Crystal & Case & Theory & Remark & ¹⁷O C_Q [MHz] \\
\hline
amorphous form of InGaZnO4 & O atom (bonded to 2 Ga and 1 Zn; 2.80 Å from the defect) at an O vacancy holding two H (charge 0; as two H on metals; the missing O was bonded to 1 Ga and 3 Zn; nearest metals Zn at 1.7 Å, Zn at 1.9 Å, Zn at 2.5 Å, Ga at 3.1 Å and In at 3.4 Å) & LAK on r2SCAN geometries & such values missed their lab check; a learned potential made the glass & 3.13 \\